crystal	system	theory	remark	adsorption energy for molecular (undissociated) adsorption, negative if favorable [eV]
amorphous Al₂O₃ film surface with an areal OH density of 7.2/nm²	MoOCl4 adsorbed on a full inhibitor layer of aniline (bound by aniline + OH* → C6H6N* + H2O; 4.5 per nm²), less one molecule per cell,, 1.11 nm² of surface per supercell	HSE06-D3(BJ)//r2SCAN+rVV10	not checked against measurements; includes a rearrangement of the surface; one patch of a glass that a learned potential made; the slab has a lower form	-1.44
clean Cu(111)	HfCl4 adsorbed on a full inhibitor layer of 1,2,4-triazole (bound by triazole → C2H2N3* + ½ H2; 5.4 per nm²), less one molecule per cell,, 1.48 nm² of surface per supercell	r2SCAN+rVV10	not checked against measurements; the inhibitors move aside, over an unknown barrier	-1.92
clean (100) surface of TiN	MoCl5 adsorbed on a full inhibitor layer of 1-hexyne (bound by BuCCH → C6H9* + ½ H2; 5.6 per nm²), 1.78 nm² of surface per supercell	rev-vdW-DF2//r2SCAN+rVV10	not checked against measurements; it binds more strongly between the inhibitors; the adsorbed precursor is ionized, so this holds only at about one per cell	-0.96
clean Ru(0001)	isopropoxodimethylaluminium adsorbed on a full inhibitor layer of acetic acid (bound by AcOH → C2H3O2* + ½ H2; 7.6 per nm²), less one molecule per cell,, 1.57 nm² of surface per supercell	optB88-vdW//r2SCAN+rVV10	not checked against measurements; the inhibitors move aside, over an unknown barrier	-0.94
bare tetragonal W2N(001), of the β-Mo2N type	aniline adsorbed, 1.46 nm² of surface per supercell	optB88-vdW//r2SCAN+rVV10	not checked against measurements; its electronic state is in doubt; the slab has a lower form	-2.98
amorphous HfO₂ film surface with an areal OH density of 6.7/nm²	methoxo(methyl)bis(methylcyclopentadienyl)hafnium adsorbed on a full inhibitor layer of butylphosphonic acid (bound by BuPO3H2 + OH* → PC4H10O3* + H2O; 3.3 per nm²), 1.19 nm² of surface per supercell	rev-vdW-DF2//r2SCAN+rVV10	not checked against measurements; one patch of a glass that a learned potential made	-0.81
clean W(110)	bis(acetylacetonato)dioxomolybdenum adsorbed on a full inhibitor layer of aniline (bound by aniline → C6H6N* + ½ H2; 2.0 per nm²), 1.48 nm² of surface per supercell	rev-vdW-DF2//r2SCAN+rVV10	not checked against measurements	-3.97
hydroxylated monoclinic ZrO₂(1̄11) with 4.5 bridging OH nm⁻²	tetrakis(dimethylamido)hafnium adsorbed on a full inhibitor layer of acetic acid (bound by AcOH + OH* → C2H3O2* + H2O; 4.5 per nm²), less one molecule per cell,, 1.33 nm² of surface per supercell	ωB97M-V//r2SCAN+rVV10	not checked against measurements	-1.17
amorphous Si3N4 with 4.3 NH2 and 4.3 NH per nm²	tetrakis(dimethylamido)zirconium adsorbed, 1.16 nm² cell	rev-vdW-DF2//r2SCAN+rVV10	not checked against measurements; one patch of a glass that a learned potential made; the slab has a lower form	-0.99
wurtzite CoO(0001) with 5.7 bridging OH per nm² (a model of cobalt's native oxide)	H2O adsorbed on a full inhibitor layer of aniline (bound by aniline + OH* → C6H6N* + H2O; 3.6 per nm²), 1.40 nm² cell	optB88-vdW//r2SCAN+rVV10	r2SCAN+rVV10 missed its lab check on layers' densities and losses; includes a rearrangement of the surface; this method nearly closes the oxide's gap	-0.80
methylated a-SiO₂ representing SiOCH, with surface densities of 2.8 nm⁻² for Si-CH₃ and 1.4 nm⁻² for OH	tetrakis(dimethylamido)hafnium adsorbed on a full inhibitor layer of butylphosphonic acid (bound by BuPO3H2 + OH* → PC4H10O3* + H2O; 0.7 per nm²), 1.45 nm² of surface per supercell	optB88-vdW//r2SCAN+rVV10	not checked against measurements; one patch of a glass that a learned potential made; the slab may have a lower form	-1.06
clean Ge(100)-p(2×2) with buckled dimers	methylsilane adsorbed, 1.28 nm² of surface per supercell	r2SCAN+rVV10	-	-0.53
amorphous TiO₂ film surface with an areal OH density of 4.1/nm²	dicarbonyl(cyclopentadienyl)(ethyl)ruthenium adsorbed, 1.46 nm² of surface per supercell	rev-vdW-DF2//r2SCAN+rVV10	not checked against measurements; one patch of a glass that a learned potential made	-0.82
amorphous Ta₂O₅ film surface with an areal OH density of 4.7/nm²	tetrakis(dimethylamido)hafnium adsorbed on a full inhibitor layer of bis(dimethylamino)dimethylsilane (bound by SiMe2(NMe2)2 + H* → SiC4H12N* + C2H7N; 3.1 per nm²), less one molecule per cell,, 1.27 nm² of surface per supercell	HSE06-D3(BJ)//r2SCAN+rVV10	not checked against measurements; one patch of a glass that a learned potential made; the slab has a lower form	-0.96
Si₀.₅Ge₀.₅(100)(2×1) at 1 ML Cl coverage (one Cl on each dimer atom)	PCl3 adsorbed, 1.22 nm² of surface per supercell	HSE06-D3(BJ)//r2SCAN+rVV10	not checked against measurements; one random arrangement of the alloy	-0.38
clean Mo(110)	MoOCl4 adsorbed on a full inhibitor layer of butanethiol (bound by BuSH → C4H9S* + ½ H2; 5.9 per nm²), 1.54 nm² of surface per supercell	optB88-vdW//r2SCAN+rVV10	not checked against measurements; it binds more strongly between the inhibitors; the adsorbed precursor is ionized, so this holds only at about one per cell	-1.83
AlN(0001), with NH2 on three in four of the top Al atoms and NH3 on the rest, carrying the product of N-H* + Ru(EtCp)2 → N-Ru(EtCp)* + EtCpH	H2 adsorbed, 1.00 nm² cell	HSE06-D3(BJ)//r2SCAN+rVV10	not checked against measurements; the polar slab has an unscreened field; the precursor's own reaction is doubtful; the reference surface relaxed to a lower form	-0.09
H/4H-SiC(0001) (one H on every first-layer Si)	HfCl4 adsorbed, 0.98 nm² of surface per supercell	optB88-vdW//r2SCAN+rVV10	not checked against measurements; on the hexagonally stacked one of this polytype's two terraces	-0.44